{"compound": "NaBa2TcH6", "space_group": "Fm-3m, #225", "method": "GGA-PBEsol", "strongest infrared line [cm⁻¹]": 1383, "strength of the strongest infrared line [km/mol per formula unit]": 5558, "strength per volume of all the infrared lines [km/mol per Å³]": 54.23, "share of the strongest infrared line in the strength of all [%]": 78, "highest vibration at Γ, without the longitudinal shift [cm⁻¹]": 1641}
{"compound": "Sr2GaTaO6", "space_group": "I4/m, #87", "method": "GGA-PBEsol", "strongest infrared line [cm⁻¹]": 232, "strength of the strongest infrared line [km/mol per formula unit]": 2939, "strength per volume of all the infrared lines [km/mol per Å³]": 85.72, "share of the strongest infrared line in the strength of all [%]": 28, "highest vibration at Γ, without the longitudinal shift [cm⁻¹]": 835}
{"compound": "LiRaF3", "space_group": "Pm-3m, #221", "method": "r²SCAN", "strongest infrared line [cm⁻¹]": 340, "strength of the strongest infrared line [km/mol per formula unit]": 697, "strength per volume of all the infrared lines [km/mol per Å³]": 20.23, "share of the strongest infrared line in the strength of all [%]": 51, "highest vibration at Γ, without the longitudinal shift [cm⁻¹]": 340}
{"compound": "Rb2Ga12Se13", "space_group": "P-6, #174", "method": "r²SCAN+rVV10", "remark": "with a line 84% as strong at 214 cm⁻¹", "strongest infrared line [cm⁻¹]": 204}
{"compound": "KLiCo2O4", "space_group": "R-3m, #166", "method": "GGA-PBEsol", "strongest infrared line [cm⁻¹]": 528, "strength of the strongest infrared line [km/mol per formula unit]": 1864, "strength per volume of all the infrared lines [km/mol per Å³]": 46.58, "share of the strongest infrared line in the strength of all [%]": 54, "highest vibration at Γ, without the longitudinal shift [cm⁻¹]": 599}
{"compound": "Ge2SiO6", "space_group": "C2, #5", "method": "r²SCAN", "strongest infrared line [cm⁻¹]": 968, "strength of the strongest infrared line [km/mol per formula unit]": 1376, "strength per volume of all the infrared lines [km/mol per Å³]": 51.67, "highest vibration at Γ, without the longitudinal shift [cm⁻¹]": 1049}
{"compound": "α-quartz-type BAsO4", "method": "r²SCAN", "strongest infrared line [cm⁻¹]": 895, "strength of the strongest infrared line [km/mol per formula unit]": 2447, "strength per volume of all the infrared lines [km/mol per Å³]": 90.45, "share of the strongest infrared line in the strength of all [%]": 44, "highest vibration at Γ, without the longitudinal shift [cm⁻¹]": 1115}
{"compound": "Ti2PoO6", "space_group": "P-31m, #162", "method": "r²SCAN", "remark": "with a line 87% as strong at 244 cm⁻¹", "strongest infrared line [cm⁻¹]": 85}
{"compound": "ordered KTa0.5Nb0.5O3", "space_group": "R3m, #160", "method": "r²SCAN", "remark": "with a line 96% as strong at 523 cm⁻¹", "strongest infrared line [cm⁻¹]": 156}
{"compound": "CsRbCoH5", "space_group": "P21/m", "method": "GGA-PBEsol", "strongest infrared line [cm⁻¹]": 1278, "strength of the strongest infrared line [km/mol per formula unit]": 3411, "strength per volume of all the infrared lines [km/mol per Å³]": 63.44, "share of the strongest infrared line in the strength of all [%]": 40, "highest vibration at Γ, without the longitudinal shift [cm⁻¹]": 1853}